Computed values

At the DFT (r2SCAN) level, Hf2ZrCu4Si4 (Immm) shows a λ at the reflectance dip of 720 nm and a reflectivity at the bottom of the spectral dip of 46 %.
According to DFT (r2SCAN), Ca2PaRh2 (C2/c, #15) has a λ at the reflectance dip of 530 nm and a reflectivity at the bottom of the spectral dip of 42 %.
At the DFT (r2SCAN) level, PrNiSb2 (P4/nmm, #129) shows a λ at the reflectance dip of 560 nm and a reflectivity at the bottom of the spectral dip of 42 %.
At the DFT (r2SCAN) level, Hf2TlC MAX phase shows a λ at the reflectance dip of 720 nm and a reflectivity at the bottom of the spectral dip of 50 %.
At the DFT (r2SCAN) level, Cu2ZnSbS4 (I-42m, #121) shows a λ at the reflectance dip of 520 nm and a reflectivity at the bottom of the spectral dip of 26 %.
At the DFT (r2SCAN) level, ZrCo4Rh (F-43m) shows a λ at the reflectance dip of 510 nm and a reflectivity at the bottom of the spectral dip of 54 %.
At the DFT (r2SCAN) level, ZrIr4Sn6 (I-42m, #121) shows a λ at the reflectance dip of 600 nm and a reflectivity at the bottom of the spectral dip of 38 %.
At the DFT (r2SCAN) level, Sr2MgAl3Ge4 (P-4m2, #115) shows a λ at the reflectance dip of 650 nm and a reflectivity at the bottom of the spectral dip of 43 %.
At the DFT (r2SCAN) level, HfZrSbP (P63mc, #186) shows a λ at the reflectance dip of 450 nm and a reflectivity at the bottom of the spectral dip of 42 %.
According to DFT (r2SCAN), Zr3CSb (Cmcm, #63) has a λ at the reflectance dip of 390 nm and a reflectivity at the bottom of the spectral dip of 39 %.
According to DFT (r2SCAN), Sc2HfIr9 (P4/mmm) has a λ at the reflectance dip of 440 nm and a reflectivity at the bottom of the spectral dip of 41 %.
At the DFT (r2SCAN) level, HfNbGa2 (Amm2, #38) shows a λ at the reflectance dip of 460 nm and a reflectivity at the bottom of the spectral dip of 42 %.